Relaxed structures from a DFT study of a free-standing (001) film of 12 cation layers cut from polar orthorhombic (Pca21) ZrO2; polar axis c, 1×2 cell, with 1 × (O²⁻ added on the positive face and O²⁻ taken off on the negative face) per 53 Å² cell

They can include metastable forms, forms that only their symmetry keeps from distorting, and reference structures, such as a clean host or a free molecule. Many lattices were held, and may come from another functional. Learned potentials proposed many of the starting structures, and made any amorphous part.

A film (96 O and 48 Zr atoms), relaxed in r2SCAN+rVV10:
144
Lattice="5.0622 0 0 0 10.5463 0 0 0 44.5" pbc="T T F"
O 2.751 3.479 6.996
O 3.084 6.563 6.991
O 4.975 1.082 7.496
O 0.506 8.683 7.672
Zr 2.043 5.064 7.911
O 0.19 4.374 8.142
Zr 4.075 2.717 8.228
Zr 3.905 7.744 8.302
Zr 1.164 10.436 8.387
O 2.847 9.252 9.233
O 2.491 1.358 9.269
O 2.895 4.017 9.545
O 2.475 6.553 9.478
O 4.86 7.144 10.045
O 4.843 2.032 10.186
O 0.438 9.9 10.167
Zr 3.713 0.269 10.712
Zr 1.521 8.018 10.708
Zr 1.51 2.895 10.802
Zr 3.847 5.444 10.892
O 0.661 4.718 10.972
O 2.372 1.369 11.939
O 2.799 9.31 11.895
O 2.448 6.684 12.007
O 2.958 3.95 12.081
O 4.688 0.632 12.61
O 0.455 8.527 12.561
O 0.588 3.122 12.93
O 4.647 5.957 12.881
Zr 1.367 5.044 13.236
Zr 1.372 10.354 13.233
Zr 3.789 2.437 13.348
Zr 3.772 7.778 13.339
O 2.355 1.209 14.516
O 2.298 6.516 14.532
O 2.717 9.155 14.516
O 2.783 3.881 14.569
O 0.354 9.837 15.072
O 4.673 1.932 15.244
O 0.413 4.609 15.208
O 4.639 7.279 15.241
Zr 3.712 0.141 15.819
Zr 1.373 2.812 15.783
Zr 3.709 5.435 15.792
Zr 1.365 8.055 15.807
O 2.321 1.384 17.069
O 2.748 4.023 17.082
O 2.328 6.658 17.083
O 2.724 9.291 17.068
O 4.677 0.648 17.702
O 0.394 3.296 17.693
O 4.686 5.939 17.703
O 0.377 8.592 17.677
Zr 3.717 2.462 18.326
Zr 1.359 5.091 18.335
Zr 3.719 7.726 18.334
Zr 1.36 10.375 18.347
O 2.341 1.227 19.616
O 2.748 3.86 19.618
O 2.337 6.497 19.619
O 2.745 9.135 19.612
O 4.703 1.941 20.212
O 0.386 4.578 20.22
O 4.7 7.219 20.215
O 0.388 9.851 20.223
Zr 3.721 0.158 20.87
Zr 1.366 2.793 20.87
Zr 3.72 5.429 20.87
Zr 1.369 8.063 20.873
O 2.344 1.394 22.154
O 2.746 4.032 22.157
O 2.345 6.667 22.158
O 2.748 9.303 22.155
O 0.385 3.314 22.75
O 4.706 0.678 22.75
O 4.706 5.951 22.751
O 0.387 8.585 22.752
Zr 3.721 2.465 23.409
Zr 1.368 5.099 23.41
Zr 3.724 7.736 23.41
Zr 1.368 10.373 23.409
O 2.343 1.225 24.693
O 2.745 3.858 24.697
O 2.345 6.497 24.697
O 2.749 9.134 24.699
O 4.706 1.943 25.287
O 0.383 4.572 25.289
O 4.709 7.212 25.289
O 0.386 9.846 25.285
Zr 3.725 0.156 25.946
Zr 3.724 5.427 25.948
Zr 1.372 8.064 25.95
Zr 1.368 2.791 25.952
O 2.35 1.396 27.229
O 2.744 4.036 27.236
O 2.347 6.665 27.24
O 2.755 9.305 27.251
O 4.724 0.685 27.798
O 4.715 5.942 27.819
O 0.393 8.584 27.819
O 0.392 3.322 27.853
Zr 3.722 2.457 28.482
Zr 1.378 5.103 28.5
Zr 3.735 7.732 28.486
Zr 1.362 10.373 28.489
O 2.359 1.211 29.763
O 2.75 3.848 29.773
O 2.371 6.486 29.777
O 2.778 9.126 29.83
O 4.714 1.924 30.334
O 4.756 7.164 30.29
O 0.383 9.854 30.328
O 0.422 4.582 30.469
Zr 1.372 2.74 31.013
Zr 3.74 5.449 31.035
Zr 1.364 8.061 31.006
Zr 3.718 0.15 31.069
O 2.35 1.412 32.267
O 2.772 4.002 32.291
O 2.355 6.679 32.328
O 2.686 9.312 32.5
O 0.253 8.539 32.681
O 4.737 0.783 32.822
O 4.657 6.009 32.958
O 0.345 3.364 33.053
Zr 1.38 5.123 33.402
Zr 3.636 2.455 33.589
Zr 1.208 10.277 33.625
Zr 3.75 7.784 33.727
O 2.294 1.202 34.722
O 4.694 9.459 34.809
O 2.584 3.901 34.894
O 1.694 6.498 34.893
O 2.161 9.228 35.347
O 4.667 1.813 35.568
O 4.21 6.936 35.668
Zr 3.521 0.102 36.235
Zr 1.416 2.534 36.177
Zr 0.619 8.225 36.366
Zr 2.602 5.698 36.455
O 1.408 4.249 37.171
O 2.297 1.249 37.333
O 4.66 9.532 37.414
O 1.804 7.097 37.509
